Calculated properties

ZrVB4 [#55], (211) slab | DFT-r2SCAN | specific surface energy: 2.54 J/m²